amorphous SiO2 of low density, one H2 molecule, at one cell's lowest site, centred 3.11 Å from the nearest atom of the undisturbed glass, closest contact H to O 2.87 Å / r2SCAN on r2SCAN+rVV10 geometries (remark: not checked against measurements; the glass is a bond-switching model) / solution energy (from the free gas, negative if bound) -0.04 eV
amorphous InGaZnO4, O atom (bonded to 2 In and 2 Ga; 3.97 Å from the defect) at an O vacancy holding one H (charge -1; as H on metal; the missing O was bonded to 3 In and 1 Zn; nearest metals Zn at 1.6 Å, In at 1.9 Å, In at 2.4 Å, In at 2.4 Å and Ga at 3.5 Å) / HSE06 on r2SCAN geometries (remark: such values missed their lab check; a learned potential made the glass; metals trap two of the electrons, and in HSE06 such forms are almost never as stable as charge +1) / quadrupole coupling C_Q of ¹⁷O -1.69 MHz
gaseous WO(OMe), name: methoxooxotungsten / binary-encounter-Bethe (BEB) theory on Hartree-Fock orbitals with an ωB97M-V threshold (remark: not checked against measurements; Hartree-Fock's electronic state may differ from DFT's) / total electron-impact ionization cross section at 70 eV 10.0 Å² / total electron-impact ionization cross section at 100 eV 10.0 Å² / total electron-impact ionization cross section at 200 eV 8.31 Å² / total electron-impact ionization cross section at 500 eV 5.07 Å² / total electron-impact ionization cross section at 1000 eV 3.12 Å²
amorphous In-Zn oxide (In:Zn = 1:1), O atom (bonded to 4 In; 3.31 Å from the defect) at interstitial H (charge -1; as a hydroxyl; nearest metals Zn at 2.5 Å, Zn at 2.6 Å, Zn at 2.7 Å, In at 2.8 Å and Zn at 3.0 Å) / r²SCAN (remark: not checked against measurements; a learned potential made the glass; it may ionize in a larger cell; metals trap two of the electrons, and in HSE06 such forms are almost never as stable as charge +1; includes a lasting rearrangement of the glass; without the cell's charged background, about 0.2 eV higher per unit of positive charge; with the core hole its sign may differ) / initial-state O 1s binding-energy shift (relative to its element's mean in the defect-free film) -0.03 eV / initial-state O 1s binding-energy shift (relative to the same atom without the defect) -0.19 eV